Calculated properties

rhombohedral Bi4TeSeS (R-3m), (2+2) SL by DFT (LDA) => ΔHf -0.23 eV atom⁻¹
orthorhombic CsAg2IBrCl (Amm2), (1+1) SL by SevenNet-l3i5 (machine-learned potential) => ΔHf -0.92 eV atom⁻¹
orthorhombic dicobalt carbide (Co2C) (Pnnm) by r2SCAN+SOC => average DOS within approximately ±0.4 eV of the Fermi level 0.982 states/eV per atom
rutile vanadium dioxide by DFT-PBEsol => average DOS within approximately ±0.4 eV of the Fermi level 0.547 states/eV per atom, spin polarisation in the vicinity of the Fermi level 68.09 %, largest on-site spin moment 0.859 Bohr magnetons
cubic PtGeTe (P2_13) by DFT-HSE06 => ΔHf -0.58 eV atom⁻¹
V6PdPt (Pm-3), 1 + 1 superlattice by DFT-PBEsol => theoretical Eg 0.00 eV
Ba2ZrTiO6 (P4/mmm), 1 + 1 superlattice by DFT-PBEsol (remark: doubtful) => harmonic mean of the directional hole effective masses 1.245 mₑ
tetragonal Ti2Pt (I4/mmm) by PET-OMat-S (machine-learned potential) => C44 82.21 GPa, maximum phonon frequency at Γ (simulation cell) 309.2 cm⁻¹, Voigt-Reuss-Hill Poisson ratio ν_VRH 0.326, longitudinal sound speed in the polycrystalline material 4.801 km s⁻¹, polycrystalline transverse sound velocity 2.440 km s⁻¹, Debye temperature from elastic constants 322.8 K